According to HSE06 hybrid DFT, Rh on Ti's site in tetragonal SrTiO3 (space group I4/mcm) (charge 0, spin 1/2, about C1 symmetry) (remark: some of the distortion may be the host's own) has a net unpaired spin on all oxygen atoms combined of 0.34 electrons, a net unpaired spin on all rhodium atoms combined of 0.66 electrons, a net unpaired spin on all strontium atoms combined of 0.00 electrons and a net unpaired spin on all titanium atoms combined of -0.01 electrons. According to HSE06 hybrid DFT, Os on Ti's site in rutile TiO2 (space group P42/mnm) (charge +1, spin 3/2, about D2h symmetry) has a net unpaired spin on all oxygen atoms combined of 0.86 electrons, a net unpaired spin on all osmium atoms combined of 2.03 electrons and a net unpaired spin on all titanium atoms combined of 0.11 electrons. At the HSE06 hybrid DFT level, ruthenium on the tin site in cassiterite (tin dioxide) (0 charge state, total spin 1, close to D2h) shows a net unpaired spin on all oxygen atoms combined of 0.43 electrons, a net unpaired spin on all ruthenium atoms combined of 1.56 electrons and a net unpaired spin on all tin atoms combined of 0.00 electrons. At the PBEsol on HSE06 geometries level, a complex of tin on the silicon site and sulfur on the oxygen site in α-quartz silica (space group P3221) (q = +3, S = 1/2, approximately C1 symmetry) shows a net unpaired spin on all oxygen atoms combined of 0.40 electrons, a net unpaired spin on all sulfur atoms combined of 0.59 electrons, a net unpaired spin on all silicon atoms combined of 0.01 electrons and a net unpaired spin on all tin atoms combined of 0.00 electrons.